Within DFT (r2SCAN), a (100) slab of orthorhombic LaAgAs2 (space group Pbcm, #57) (LaAs-terminated, with Ag beneath) is found to have a perpendicular relaxation of the outermost arsenic atoms away from the slab's central plane of -0.14 angstrom and a perpendicular relaxation of the outermost lanthanum atoms away from the slab's central plane of -0.35 angstrom.

Within DFT (r2SCAN), the (0001) surface of SiP2O7 (space group P63/m) (ending in half a plane of Si over 3 O) is found to have a perpendicular relaxation of the outermost silicon atoms away from the slab's central plane of -1.95 angstrom.

Within DFT (r2SCAN), a (100) slab of monoclinic FeSbTe (space group P2_1/c, #14) (Te-terminated, with Fe beneath) is found to have a perpendicular relaxation of the outermost tellurium atoms away from the slab's central plane of 0.12 angstrom.

The (110) surface of HfW2O8 (space group P213) (ending in O (out of Hf2W2O5) over O, W, O, O, 2 O, O, Hf2W2O4 (out of Hf2W2O5) and O) was studied in DFT (r2SCAN), where its perpendicular relaxation of the outermost oxygen atoms away from the slab's central plane equals -0.49 angstrom.

A (101) slab of tetragonal YRu2Ge2 (space group I4/mmm, #139) (Ge-terminated, with Ru beneath) was studied in DFT (r2SCAN), where its perpendicular relaxation of the outermost germanium atoms away from the slab's central plane equals 0.03 angstrom.

A (001) slab of triclinic C2H20CuLi2N6O22P6 (space group P-1, #2) (terminated by H (out of LiH), with HN (out of HNO), H (out of CH), N, C (out of CH), O (out of HNO), H, Li (out of LiH) and HN beneath) was studied in r²SCAN+rVV10, where its perpendicular relaxation of the outermost hydrogen atoms away from the slab's central plane equals -1.55 angstrom.

The (001) surface of V2P (space group Pnma) (ending in V over P) was studied in DFT (r2SCAN), where its perpendicular relaxation of the outermost vanadium atoms away from the slab's central plane equals -0.38 angstrom.

Within DFT (r2SCAN), a (100) slab of orthorhombic KZnPO4 (space group Pna2_1, #33) (terminated by a half-occupied layer of K, with O, Zn, PO, 2 O, 2 O, PO, Zn, O, 2 K and O beneath) is found to have a perpendicular relaxation of the outermost potassium atoms away from the slab's central plane of -0.25 angstrom.

Within r²SCAN+U, a (110) slab of rutile NiF2 (F-terminated, with Ni2F2 beneath) is found to have a perpendicular relaxation of the outermost fluorine atoms away from the slab's central plane of -0.03 angstrom.

Within DFT (r2SCAN), a (110) slab of cubic ScHfCoIr (space group F-43m, #216) (ScHfCoIr-terminated, with ScHfCoIr beneath) is found to have a perpendicular relaxation of the outermost scandium atoms away from the slab's central plane of 0.13 angstrom, a perpendicular relaxation of the outermost hafnium atoms away from the slab's central plane of -0.05 angstrom, a perpendicular relaxation of the outermost cobalt atoms away from the slab's central plane of -0.20 angstrom and a perpendicular relaxation of the outermost iridium atoms away from the slab's central plane of -0.20 angstrom.

Within r²SCAN+rVV10, a (01-15) slab of rhombohedral Ge2Se3 (space group R-3m, #166) (Se-terminated, with Ge2Se beneath) is found to have a perpendicular relaxation of the outermost selenium atoms away from the slab's central plane of 0.28 angstrom.

A (001) slab of tetragonal BaRuZn2Ga (space group P4/mmm, #123) (terminated by a half-occupied layer of BaGa, with RuZn2 beneath) was studied in DFT (r2SCAN), where its perpendicular relaxation of the outermost barium atoms away from the slab's central plane equals -0.43 angstrom and its perpendicular relaxation of the outermost gallium atoms away from the slab's central plane equals -0.09 angstrom.

Within DFT (r2SCAN), a (001) slab of tetragonal TiGeSb (space group P4/nmm, #129) (Sb-terminated, with Ti beneath) is found to have a perpendicular relaxation of the outermost antimony atoms away from the slab's central plane of -0.11 angstrom.

Within DFT (r2SCAN), a (001) slab of orthorhombic TiCo2B4 (space group Immm, #71) (Co-terminated, with B beneath) is found to have a perpendicular relaxation of the outermost cobalt atoms away from the slab's central plane of -0.07 angstrom.

Within DFT (r2SCAN), the (001) surface of HfNb5C4 (space group C2/m) (ending in half a plane of Nb over Nb and C) is found to have a perpendicular relaxation of the outermost niobium atoms away from the slab's central plane of -0.20 angstrom.

A (102) slab of tetragonal BiAuOTe (space group P4/nmm, #129) (AuO-terminated, with Te beneath) was studied in DFT (r2SCAN), where its perpendicular relaxation of the outermost oxygen atoms away from the slab's central plane equals -0.33 angstrom and its perpendicular relaxation of the outermost gold atoms away from the slab's central plane equals -1.22 angstrom.

The (110) surface of Na5WO4N (space group Cmc21) (ending in NaO over NaO and NaWO) was studied in DFT (r2SCAN), where its perpendicular relaxation of the outermost oxygen atoms away from the slab's central plane equals -0.07 angstrom and its perpendicular relaxation of the outermost sodium atoms away from the slab's central plane equals 0.06 angstrom.

Within r²SCAN+rVV10, a (110) slab of monoclinic Zn2P2S6 (space group C2/m, #12) (S-terminated, with Zn, S, S and P beneath) is found to have a perpendicular relaxation of the outermost sulfur atoms away from the slab's central plane of 0.01 angstrom.

A (010) slab of Ni-diopside (CaNiSi2O6) (terminated by a half-occupied layer of O, with Ca beneath) was studied in r²SCAN+U, where its perpendicular relaxation of the outermost oxygen atoms away from the slab's central plane equals -0.02 angstrom.

A (10-11) slab of rhombohedral Zr4O (space group R-3, #148) (Zr-terminated, with Zr, Zr, O, Zr, Zr, Zr and O beneath) was studied in DFT (r2SCAN), where its perpendicular relaxation of the outermost zirconium atoms away from the slab's central plane equals -0.23 angstrom.

Within DFT (r2SCAN), a (011) slab of MnP-type PtSi (Si-terminated, with Pt beneath) is found to have a perpendicular relaxation of the outermost silicon atoms away from the slab's central plane of -0.09 angstrom.

The (101) surface of Ca5Zn3 (space group I4/mcm) (ending in half a plane of Ca over Ca and Zn) was studied in DFT (r2SCAN), where its perpendicular relaxation of the outermost calcium atoms away from the slab's central plane equals -0.12 angstrom.

A (010) slab of monoclinic NaCaBe2(BO3)2F (space group Cc, #9) (terminated by Be2O (out of Be2B2O2), with F, O, O, B2O (out of Be2B2O2) and O beneath) was studied in DFT (r2SCAN), where its perpendicular relaxation of the outermost oxygen atoms away from the slab's central plane equals -0.14 angstrom.

A (10-10) slab of hexagonal Sc2Al (space group P6_3/mmc, #194) (terminated by a half-occupied layer of Sc, with ScAl beneath) was studied in DFT (r2SCAN), where its perpendicular relaxation of the outermost scandium atoms away from the slab's central plane equals -0.34 angstrom.